freestanding (011)-oriented HfO2 thin film 8 cation layers thick, cut from the ferroelectric orthorhombic Pca2_1 phase, polar axis ∥ c, biaxial strain ε = -3%, 1 × (OH⁻ on the +P face, H⁺ on the −P face) added per 35 Å² surface cell by one-shot HSE06 on r2SCAN+rVV10 orbitals and geometries (remark: not checked against measurements; it may have no barrier to the lower form; only metastable) => surface energy (mean of both faces, relative to the equally strained crystal and free H2O at 0 K) 1.1 J/m², energy relative to the bulk monoclinic (P21/c) phase without strain and free H2O at 0 K 450.4 meV per cation, energy change from the bare film (per pair of charges put on the faces, taking up H2O, negative if favorable) -4.231 eV
unsupported (111) nanosheet comprising 3 cationic layers of m-Hf0.5Zr0.5O2 (P21/c), 49 Å² in-plane cell with alternate Hf and Zr layers, 4 O replaced by 4 × 2 F at each of the two surfaces by one-shot HSE06 on r2SCAN+rVV10 orbitals and geometries (remark: not checked against measurements) => surface energy (mean of both faces, relative to the crystal and free HF and H2O at 0 K) -0.7 J/m², energy relative to the bulk monoclinic (P21/c) phase and free HF and H2O at 0 K -380.9 meV per cation, energy change from the bare film (per O replaced by 2 F, taking up HF and giving off H2O, negative if favorable) -1.549 eV, change in ionisation energy from the bare film (from the bulk band edge, mean of both faces) 2.64 eV